First-principles data

Experiment gives unstrained WS2 (3R, R3m) an optical gap of 2.07 eV. Within rev-vdW-DF2, rhombohedral WS2 (under uniaxial strain of +1.5% in the [1-100] direction) is found to have a theoretical bandgap of 0.96 eV.
Experimentally, unstrained MgCu2SiS4 (orthorhombic, Pmn21) has a band gap of 3.2 eV. MgCu2SiS4 [Pmn21] (-1% biaxial strain in the (001) plane) was studied in HSE06, where its theoretical minimum direct energy gap equals 3.147 eV.
Within HSE06, Rb2LaInTe4 [P2/m] is found to have a me* of 0.16 m0.
K6ZnCdH10 [I-42m] ((001) plane strained biaxially by +2%, remaining dimensions unchanged) was studied in PBEsol, where its me* equals 0.61 m0.
anti-Ruddlesden–Popper Ca4Bi2O (under uniaxial strain of +1% in the [100] direction) was studied in WC, where its V/N equals 26.0 Å³ per atom.
Mn3NiAl4 [C2/m] was studied in SCAN+rVV10 (remark: doubtful: it includes the strain energy of another functional's geometry), where its enthalpy of formation equals -0.43 eV/atom.
Within PET-OMAD-S+D3(BJ) (machine-learned potential), TaNb3P8 [P1] (+3.6% equibiaxial strain in (001)) is found to have a total energy per atom referenced to zero strain of 33.33 meV atom⁻¹ and a mean in-plane normal stress in the tension-positive convention of 9.537 GPa.
Na5AgAs2S8 [Pm] (under uniaxial strain of -0.75% in the [010] direction) was studied in HSE06, where its theoretical bandgap equals 2.92 eV.
Within AM05, Lu2GaSi2 [Immm] is found to have a DOS near EF (about ±0.2 eV) of 0.412 states/eV per atom.
Within PBEsol, Ti2IrRhCo2Al2 [P-4m2] is found to have an enthalpy of formation of -0.81 eV/atom.
Within r²SCAN, WCoCu [I4mm] (remark: doubtful: two programs disagree under PBEsol) is found to have an optical constant k at λ = 589 nm of 3.244 and an optical constant k at λ = 193 nm of 2.381.
Within PBEsol, InBiS2 [R-3m] (+0.8% equibiaxial strain in (0001)) is found to have a V/N of 25.4 Å³ per atom.
TaCr2Mo8 [C2/m] was studied in r2SCAN+rVV10, where its DOS near EF (about ±0.4 eV) equals 0.591 states/eV per atom.
Within MACE-MPA-0 (machine-learned potential), Ba2FeTaO6 [P4/mmm] (remark: not the ground state) is found to have a VRH shear modulus G of 80.89 GPa, an isotropic Young's modulus in the Voigt–Reuss–Hill (VRH) scheme of 203.8 GPa, a second-order elastic constant C11 of 272.0 GPa, a second-order elastic constant C12 of 95.58 GPa, a second-order elastic constant C13 of 92.92 GPa and a second-order elastic constant C33 of 185.9 GPa.
CaAl2SnO6 [P-3m1] was studied in MACE-MPA-0+D3(BJ) (machine-learned potential), where its enthalpy of formation equals -2.66 eV/atom.
Within HSE06, Pb2MgSe3 [Immm] is found to have a longest Se–X distance (X = first-shell neighbor) of 3.163 Å.
Li3AuS2 [R32] was studied in PBEsol, where its enthalpy of formation equals -0.82 eV/atom.
Within PBEsol, IrCu6 [R-3m] is found to have a V/N of 11.9 Å³ per atom.
Y2AgCd [P4/mmm] (+3.6% biaxial strain in the (001) plane, other dimensions held) was studied in HSE06, where its DOS near EF (about ±0.2 eV) equals 0.556 states/eV per atom and its mean magnitude of the group velocity on the Fermi surface equals 5.832 10⁵ m/s.
KNaTa2O6 [Amm2] was studied in PBEsol, where its a-axis lattice constant equals 7.937 Å, its lattice constant b equals 5.614 Å, its c equals 5.614 Å, its density equals 6.903 g/cc, its mean distance to the closest neighbouring atom equals 2.140 Å and its minimum first-shell coordination distance d_min of O equals 1.968 Å.
Hg2Cd2S3Te [Cm] (on the lattice of Hg2Zn2S3Te) was studied in HSE06 (remark: doubtful: the cells may differ in a second way, such as a distortion that only some of them made, so their differences needn't come from the stated change), where its theoretical bandgap equals 0.71 eV.
LiScHf2O6 [R3] was studied in r²SCAN (remark: doubtful), where its harmonic average of the effective mass of holes over crystal directions equals 3.414 m0.
alpha-Mg2C3 (+1% equibiaxial strain in (001)) was studied in r²SCAN (remark: doubtful), where its harmonic average of the effective mass of holes over crystal directions equals 1.232 m0.
Within r2SCAN+rVV10, FeMoSe4Cl [P4/nmm] is found to have a DOS near EF (about ±0.4 eV) of 0.517 states/eV per atom, a near-EF spin polarization of -9.80 % and a maximum spin magnetic moment on a single atom of 3.574 μB.